Simulation summary

[r²SCAN+rVV10] TaLi3S4 in No. 215: electron DOS mass mde = 5.9 m_0, Nc at 300 K = 3.6e+20 cm^-3, energy distance from the lowest conduction band to the next = 0.00 eV, valence-band hole effective mass = 2.1 m_0, mh* (DOS) = 5.0 m_0, hole effective density of states (Nv) at 300 K = 2.8e+20 cm^-3
[r²SCAN+U] RhNiAc2O6 in No. 14: electron DOS mass mde = 14 m_0, Nc at 300 K = 1.4e+21 cm^-3, gap to the next-higher conduction band in the same spin channel = 0.00 eV, valence-band hole effective mass = 9.5 m_0, mh* (DOS) = 10 m_0, hole effective density of states (Nv) at 300 K = 8.5e+20 cm^-3
[r²SCAN] Hf3CaNa2O8 in No. 160: electron DOS mass mde = 2.0 m_0, Nc at 300 K = 7e+19 cm^-3, energy distance from the lowest conduction band to the next = 0.00 eV, valence-band hole effective mass = 7.4 m_0, mh* (DOS) = 18 m_0, hole effective density of states (Nv) at 300 K = 1.9e+21 cm^-3
[r²SCAN] LiNaF2 in No. 166: electron DOS mass mde = 0.69 m_0, Nc at 300 K = 1.4e+19 cm^-3, energy distance from the lowest conduction band to the next = 3.31 eV, valence-band hole effective mass = 6.3 m_0, mh* (DOS) = 14 m_0, hole effective density of states (Nv) at 300 K = 1.3e+21 cm^-3
[r²SCAN+rVV10] TcAg3Cl7 in No. 8: electron DOS mass mde = 4.8 m_0, Nc at 300 K = 2.7e+20 cm^-3, gap to the next-higher conduction band in the same spin channel = 0.04 eV, valence-band hole effective mass = 3.1 m_0, mh* (DOS) = 2.9 m_0, hole effective density of states (Nv) at 300 K = 1.3e+20 cm^-3
[r²SCAN+U] OsFeRaO6 in No. 149: electron DOS mass mde = 3.3 m_0, Nc at 300 K = 1.5e+20 cm^-3, gap to the next-higher conduction band in the same spin channel = 0.61 eV, valence-band hole effective mass = 9.0 m_0, mh* (DOS) = 11 m_0, hole effective density of states (Nv) at 300 K = 8.7e+20 cm^-3
[r²SCAN+rVV10] ScH2Cl in R-3m: electron DOS mass mde = 3.7 m_0, Nc at 300 K = 1.8e+20 cm^-3, energy distance from the lowest conduction band to the next = 0.16 eV, valence-band hole effective mass = 0.075 m_0, mh* (DOS) = 0.31 m_0, hole effective density of states (Nv) at 300 K = 4.4e+18 cm^-3
[r²SCAN] MnCa5N5 in No. 57: electron DOS mass mde = 2.2 m_0, Nc at 300 K = 8e+19 cm^-3, gap to the next-higher conduction band in the same spin channel = 0.18 eV, valence-band hole effective mass = 8.9 m_0, mh* (DOS) = 8.2 m_0, hole effective density of states (Nv) at 300 K = 5.8e+20 cm^-3
[r²SCAN+rVV10] OsY6I10 in No. 2: electron DOS mass mde = 6.9 m_0, Nc at 300 K = 4.5e+20 cm^-3, energy distance from the lowest conduction band to the next = 0.62 eV, valence-band hole effective mass = 2.1 m_0, mh* (DOS) = 3.8 m_0, hole effective density of states (Nv) at 300 K = 1.9e+20 cm^-3
[r²SCAN+U] Sr4NiTaO8 in Cmmm: electron DOS mass mde = 1.5 m_0, Nc at 300 K = 4.7e+19 cm^-3, gap to the next-higher conduction band in the same spin channel = 3.40 eV, opposite-spin CB edge relative to the overall CB minimum = 1.92 eV, valence-band hole effective mass = 0.73 m_0, mh* (DOS) = 2.0 m_0
[r²SCAN] potassium bismuth tungstate in No. 15: electron DOS mass mde = 3.5 m_0, Nc at 300 K = 1.7e+20 cm^-3, energy distance from the lowest conduction band to the next = 0.19 eV, valence-band hole effective mass = 1.2 m_0, mh* (DOS) = 2.1 m_0, hole effective density of states (Nv) at 300 K = 7.7e+19 cm^-3
[r²SCAN+rVV10] GaInZnTe2S2 in No. 1: electron DOS mass mde = 0.20 m_0, Nc at 300 K = 2.2e+18 cm^-3, energy distance from the lowest conduction band to the next = 1.03 eV, valence-band hole effective mass = 0.80 m_0, mh* (DOS) = 2.3 m_0, hole effective density of states (Nv) at 300 K = 8.7e+19 cm^-3
[r²SCAN+rVV10] C18H20CuN2O10S2 in No. 2: electron DOS mass mde = 16 m_0, Nc at 300 K = 1.7e+21 cm^-3, gap to the next-higher conduction band in the same spin channel = 0.17 eV, opposite-spin CB edge relative to the overall CB minimum = 0.15 eV, mh* (DOS) = 17 m_0, hole effective density of states (Nv) at 300 K = 1.7e+21 cm^-3
[r²SCAN+U+rVV10] VRb2Cl3F in No. 71: electron DOS mass mde = 4.7 m_0, Nc at 300 K = 2.5e+20 cm^-3, gap to the next-higher conduction band in the same spin channel = 0.48 eV, valence-band hole effective mass = 33 m_0, mh* (DOS) = 21 m_0, hole effective density of states (Nv) at 300 K = 2.4e+21 cm^-3
[r²SCAN+U] MoZrO4 in No. 141: electron DOS mass mde = 2.3 m_0, Nc at 300 K = 8.9e+19 cm^-3, gap to the next-higher conduction band in the same spin channel = 0.00 eV, opposite-spin CB edge relative to the overall CB minimum = 0.51 eV, valence-band hole effective mass = 2.1 m_0, mh* (DOS) = 3.2 m_0
[r²SCAN] Sn3Ti2O10 in No. 35: electron DOS mass mde = 1.7 m_0, Nc at 300 K = 5.4e+19 cm^-3, energy distance from the lowest conduction band to the next = 0.22 eV, valence-band hole effective mass = 2.4 m_0, mh* (DOS) = 2.0 m_0, hole effective density of states (Nv) at 300 K = 7.3e+19 cm^-3
[r²SCAN] ZnMgGeO4 in No. 91: electron DOS mass mde = 0.31 m_0, Nc at 300 K = 4.4e+18 cm^-3, energy distance from the lowest conduction band to the next = 2.18 eV, valence-band hole effective mass = 1.8 m_0, mh* (DOS) = 3.9 m_0, hole effective density of states (Nv) at 300 K = 1.9e+20 cm^-3
[r²SCAN] PuCuPb2O8 in No. 12: electron DOS mass mde = 2.2 m_0, Nc at 300 K = 8.1e+19 cm^-3, gap to the next-higher conduction band in the same spin channel = 0.29 eV, valence-band hole effective mass = 2.7 m_0, mh* (DOS) = 4.8 m_0, hole effective density of states (Nv) at 300 K = 2.7e+20 cm^-3
[r²SCAN] NpMgLi2Se4 in No. 10: electron DOS mass mde = 17 m_0, Nc at 300 K = 1.8e+21 cm^-3, gap to the next-higher conduction band in the same spin channel = 0.00 eV, valence-band hole effective mass = 1.3 m_0, mh* (DOS) = 2.0 m_0, hole effective density of states (Nv) at 300 K = 7.1e+19 cm^-3
[r²SCAN+rVV10] SnAgH2F8 in No. 2: electron DOS mass mde = 21 m_0, Nc at 300 K = 2.4e+21 cm^-3, gap to the next-higher conduction band in the same spin channel = 3.39 eV, valence-band hole effective mass = 39 m_0, hole effective mass parallel to the layers = 30 m_0, mh* (DOS) = 16 m_0
[r²SCAN+rVV10] C6H6NBr in P21/m: electron DOS mass mde = 9.0 m_0, Nc at 300 K = 6.8e+20 cm^-3, energy distance from the lowest conduction band to the next = 0.00 eV, valence-band hole effective mass = 5.9 m_0, mh* (DOS) = 8.8 m_0, hole effective density of states (Nv) at 300 K = 6.6e+20 cm^-3
[r²SCAN+rVV10] U3AgRb2S8 in No. 8: electron DOS mass mde = 1.9 m_0, Nc at 300 K = 6.4e+19 cm^-3, gap to the next-higher conduction band in the same spin channel = 0.03 eV, opposite-spin CB edge relative to the overall CB minimum = 1.11 eV, valence-band hole effective mass = 2.6 m_0, mh* (DOS) = 2.9 m_0
[r²SCAN] CuSr2O2F2 in No. 139: electron DOS mass mde = 2.8 m_0, Nc at 300 K = 1.1e+20 cm^-3, gap to the next-higher conduction band in the same spin channel = 3.99 eV, valence-band hole effective mass = 0.52 m_0, mh* (DOS) = 2.8 m_0, hole effective density of states (Nv) at 300 K = 1.2e+20 cm^-3
[r²SCAN] Be2Ba3O5 in No. 14: electron DOS mass mde = 0.60 m_0, Nc at 300 K = 1.2e+19 cm^-3, energy distance from the lowest conduction band to the next = 0.35 eV, valence-band hole effective mass = 2.2 m_0, mh* (DOS) = 2.5 m_0, hole effective density of states (Nv) at 300 K = 1e+20 cm^-3